First-principles data

## In₃AgSc₄(1 1 1) surface (#123)
r2SCAN meta-GGA results
surface energy: 1.2 J/m2

## BiErO₃(0 1 1) surface (#73)
r²SCAN+rVV10 results
surface energy: 0.9 J/m2

## TiW2Re (Immm), (114) surface
r2SCAN meta-GGA results
surface energy: 3.6 J/m2

## Ti₃Zr₁₂Pb₁₆AgO₄₈(0 1 0) surface (#1)
r2SCAN meta-GGA results
surface energy: 1.0 J/m2

## Ti₃ON₃(3 1 0) surface (#217)
r2SCAN meta-GGA results
surface energy: 1.4 J/m2

## Al₁₆Ru₇Zr₆(2 1 0) surface (#225)
r²SCAN+rVV10 results
surface energy: 2.3 J/m2

## nickeline (nickel arsenide) (#194), (112̄0) surface plane, NSP calculation
DFT (PBEsol) results
surface energy: 1.0 J/m2

## MoSi₁₅F₆₄(1 0 0) surface (#215)
r²SCAN+rVV10 results
surface energy: 0.1 J/m2

## SnPd₆Sc(1 1 1) surface (#225)
r2SCAN meta-GGA results
surface energy: 1.4 J/m2

## Ba8Sr7TcO2(O2)15 (P1), (001) surface
r2SCAN meta-GGA results
remark: perhaps lowered by a distortion
surface energy: 0.6 J/m2

## Ge2Te2Se (Cmc21), (010) surface
r²SCAN+rVV10 results
surface energy: 0.4 J/m2

## LiRh2Ge (Fm-3m), (110) surface
r2SCAN meta-GGA results
surface energy: 1.8 J/m2

## BaPt3Au2 (P6/mmm), (11-21) surface
r2SCAN meta-GGA results
surface energy: 1.2 J/m2

## SnZn₁₇Mg₁₈Se₁₈S₁₈(112̄0) surface (#156)
r2SCAN meta-GGA results
surface energy: 0.5 J/m2

## Ni2O3 (R-3c), (0001) surface
r2SCAN meta-GGA results
surface energy: 0.9 J/m2

## ZnBi₄O₉(0 1 0) surface (#13)
r2SCAN meta-GGA results
surface energy: 0.4 J/m2